When the reaction O(surface) + Cl2(g) → 2 Cl(surface) + 1/2 O2(g) on rearranged bare monoclinic HfO₂(001) after replacement of 5.7 O/nm² with 2 Cl each (A = 1.05 nm² per surface cell) is calculated with rev-vdW-DF2//r2SCAN+rVV10 (remark: not checked against measurements; a rebuilt layer, which a real surface needn't reach), the mean ΔE_rxn from zero up to this coverage is -0.51 eV.
When the reaction 1/2 Cl2(g) → Cl(surface) on Si(111), with one Cl on each top Si atom, after adsorbing 1.7 Cl per nm² (1.15 nm² cell) is calculated with RPBE//r2SCAN+rVV10 (remark: r2SCAN+rVV10 missed its lab check on metals; a rebuilt layer, which a real surface needn't reach), the mean ΔE_rxn from zero up to this coverage is 0.12 eV.
We ran RPBE//r2SCAN+rVV10 on the reaction H2O(g) → O(surface) + H2(g) on initially bare Al(100), after adsorbing 25.1 O per nm² (1.27 nm² cell) (remark: r2SCAN+rVV10 missed its lab check; a rebuilt layer, which a real surface needn't reach) and found that its mean ΔE_rxn from zero up to this coverage is -2.02 eV.
We ran r2SCAN+rVV10 on the reaction 1/2 H2(g) → H(surface) on Mo(110) + 4.8 H/nm² (adsorbed on the bare surface) (A = 0.84 nm² per surface cell) (remark: this method missed its lab check) and found that its mean ΔE_rxn from zero up to this coverage is -0.83 eV and its mean ΔE_rxn from 3.6 nm⁻² up to this coverage is -0.83 eV.
When the reaction NH2(surface) + HBr(g) → Br(surface) + NH3(g) on restructured a-Si₃N₄ with NH₂ and NH groups after substituting Br for 0.9 NH₂ groups per nm² (A = 1.16 nm² per surface cell) is calculated with r2SCAN+rVV10 (remark: not checked against measurements; its edge-sharing tetrahedra may be unusually reactive; one patch of a glass that a learned potential made), the mean ΔE_rxn from zero up to this coverage is -0.52 eV.
When the reaction H(g) → H(surface) on Pt(111) + 7.5 H/nm² (adsorbed on the bare surface) (A = 0.80 nm² per surface cell) is calculated with rev-vdW-DF2//r2SCAN+rVV10 (remark: r2SCAN+rVV10 missed its lab check; r2SCAN+rVV10's magnetism here may be an artefact), the mean ΔE_rxn from zero up to this coverage is -2.87 eV.
When the reaction O(surface) + Cl2(g) → 2 Cl(surface) + 1/2 O2(g) on initially bare wurtzite ZnO(10-10), after replacing 0.7 O per nm² by 2 Cl each (1.34 nm² cell) is calculated with HSE06//r2SCAN+rVV10 (remark: not checked against measurements), the mean ΔE_rxn from zero up to this coverage is -1.62 eV.
We ran r2SCAN+rVV10 on the reaction 1/2 N2(g) → N(surface) on Cu(111) + 18.2 N/nm² (adsorbed on the bare surface) (A = 0.66 nm² per surface cell) (remark: this method missed its lab check; a rebuilt layer, which a real surface needn't reach) and found that its mean ΔE_rxn from zero up to this coverage is 1.06 eV and its mean ΔE_rxn from 13.7 nm⁻² up to this coverage is 1.35 eV.
We ran rev-vdW-DF2//r2SCAN+rVV10 on the reaction HCl(g) → HCl(surface, split or whole) on initially bare α-quartz SiO2(0001), closed by siloxane bridges, after adsorbing 2.8 HCl per nm² (1.44 nm² cell) (remark: not checked against measurements; a rebuilt layer, which a real surface needn't reach) and found that its mean ΔE_rxn from zero up to this coverage is -0.68 eV and its mean ΔE_rxn from 1.4 nm⁻² up to this coverage is -0.53 eV.
When the reaction 1/2 H2(g) → H(surface) on bare buckled-dimer Ge(100), p(2×2) cell, following hydrogen adsorption to 12.5 × 10¹⁴ cm⁻² (A = 1.28 nm² per surface cell) is calculated with (RPA+rSE)@PBEsol//r2SCAN+rVV10 (remark: r2SCAN+rVV10 missed its lab check on metals; a rebuilt layer, which a real surface needn't reach), the mean ΔE_rxn from zero up to this coverage is -0.26 eV.
We ran RPBE//r2SCAN+rVV10 on the reaction 1/2 S2(g) → S(surface) on Ni(111) + 6.4 S/nm² (adsorbed on the bare surface) (A = 0.62 nm² per surface cell) (remark: r2SCAN+rVV10 missed its lab check; its electronic state is in doubt) and found that its mean ΔE_rxn from zero up to this coverage is -2.04 eV and its mean ΔE_rxn from 4.8 nm⁻² up to this coverage is -1.53 eV.
We ran HSE06//r2SCAN+rVV10 on the reaction N(surface) + 3/2 Br2(g) → 3 Br(surface) + 1/2 N2(g) on initially bare AlN(10-10) after substitution of 2.2 N per nm², each by 3 Br (A = 0.93 nm² per surface cell) (remark: not checked against measurements) and found that its mean ΔE_rxn from zero up to this coverage is -4.88 eV.
We ran r2SCAN+rVV10 on the reaction HF(g) → HF(surface, split or whole) on reorganized amorphous InGaZnO₄ surface with OH termination after HF adsorption to a coverage of 1.7 nm⁻² (A = 1.16 nm² per surface cell) (remark: not checked against measurements; a rebuilt layer, which a real surface needn't reach; one patch of a glass that a learned potential made) and found that its mean ΔE_rxn from zero up to this coverage is -1.58 eV and its mean ΔE_rxn from 0.9 nm⁻² up to this coverage is -1.56 eV.
When the reaction OH(surface) + HF(g) → F(surface) + H2O(g) on F-substituted hydroxylated α-Al₂O₃(0001), initially 15.3 bridging OH per nm², with 15.3 per nm² of them replaced by F (A = 1.37 nm² per surface cell) is calculated with RPBE//r2SCAN+rVV10 (remark: not checked against measurements), the mean ΔE_rxn from zero up to this coverage is -0.57 eV and the mean ΔE_rxn from 10.2 nm⁻² up to this coverage is -0.42 eV.
When the reaction 1/2 H2(g) → H(surface) on Ru(0001) + 7.9 H/nm² (adsorbed on the bare surface) (A = 0.76 nm² per surface cell) is calculated with RPBE//r2SCAN+rVV10 (remark: r2SCAN+rVV10 missed its lab check), the mean ΔE_rxn from zero up to this coverage is -0.43 eV and the mean ΔE_rxn from 5.3 nm⁻² up to this coverage is -0.40 eV.
When the reaction HCl(g) → HCl(surface, split or whole) on initially bare Si0.5Ge0.5(100), with buckled dimers (p(2×2)), after adsorbing 1.6 HCl per nm² (1.23 nm² cell) is calculated with r2SCAN+rVV10 (remark: this method missed its lab check on metals; one random arrangement of the alloy), the mean ΔE_rxn from zero up to this coverage is -2.47 eV and the mean ΔE_rxn from 0.8 nm⁻² up to this coverage is -2.48 eV.
We ran r2SCAN+rVV10 on the reaction OH(surface) + 1/2 Br2(g) → Br(surface) + 1/2 O2(g) + 1/2 H2(g) on hydroxylated bixbyite In₂O₃(111) surface bearing 3.4 bridging OH/nm², after 0.6 OH/nm² were substituted by Br (A = 1.78 nm² per surface cell) (remark: not checked against measurements) and found that its mean ΔE_rxn from zero up to this coverage is 0.68 eV.
We ran r2SCAN+rVV10 on the reaction N(g) → N(surface) on Ir(111) + 7.9 N/nm² (adsorbed on the bare surface) (A = 0.76 nm² per surface cell) (remark: this method missed its lab check) and found that its mean ΔE_rxn from zero up to this coverage is -4.69 eV.
We ran r2SCAN+rVV10 on the reaction F(g) → F(surface) on bare NiAl(110) following fluorine adsorption, 1.1 × 10¹⁴ cm⁻² F added (A = 0.92 nm² per surface cell) (remark: this method missed its lab check) and found that its mean ΔE_rxn from zero up to this coverage is -4.66 eV.
We ran rev-vdW-DF2//r2SCAN+rVV10 on the reaction S(surface) + 1/2 Cl2(g) → Cl(surface) + 1/2 S2(g) on monolayer MoS2, after replacing 5.7 S per nm² by Cl (1.40 nm² cell) (remark: not checked against measurements; a rebuilt layer, which a real surface needn't reach) and found that its mean ΔE_rxn from zero up to this coverage is 1.52 eV.